Computed values

## clean (10-10)-oriented AlN surface, surface Al atom (bonded to 3 N, and to O of the adsorbate; level with the adsorbate-free surface's top heavy atom) beside intact adsorbed CO2, 1.08 nm⁻² coverage
r2SCAN+rVV10 results
shortest bond length Al-N: 1.86 Å
longest bond length Al-N: 1.90 Å
bond length Al-O (to the adsorbate): 1.98 Å